First-principles data

At the transition-state theory on optB88-vdW//r2SCAN+rVV10 level, the reaction WF6 → WF5* + F* at a full inhibitor layer of (dimethylamino)trimethylsilane (bound by SiMe3(NMe2) + H* → SiC3H9* + C2H7N; 2.8 per nm²), less one molecule per cell, on OH-terminated amorphous SiO2 (4.1 OH nm⁻²) (1.45 nm² surface unit cell, gas-phase pressure of 10 Pa) (remark: not checked against measurements; an unconfirmed saddle; one patch of a glass that a learned potential made; the slab has a lower form; with estimated vibrations) shows a base-10 logarithm of the unimolecular rate constant from the adsorbed state in s⁻¹ at 400 °C of 5.7. At the transition-state theory on HSE06-D3(BJ)//r2SCAN+rVV10 level, the reaction Mo(CO)6 → Mo(CO)5* + CO at a full inhibitor layer of acetic acid (bound by AcOH + NH2* → C2H3O2* + NH3; 4.3 per nm²), less one molecule per cell, on NH2/NH-terminated amorphous Si3N4 (4.3 NH2/nm², 4.3 NH/nm²) (1.16 nm² surface unit cell, gas-phase pressure of 10 Pa) (remark: not checked against measurements; its edge-sharing tetrahedra may be unusually reactive; one patch of a glass that a learned potential made; the slab has a lower form; with estimated vibrations) shows a base-10 logarithm of the unimolecular rate constant from the adsorbed state in s⁻¹ at 250 °C of 0.0.